DFT results

Calculations on the reaction Ru(Me-amd)2(CO)* → Ru(Me-amd)(CO)* + Me-amd* on Ru(10-15) (Me-amd: N,N'-dimethylacetamidinate) with rev-vdW-DF2 (remark: this method missed its lab check; the barrier may be too low, as DFT didn't follow the whole path) yield a transition-state energy relative to the adsorbed reactant of 0.02 eV.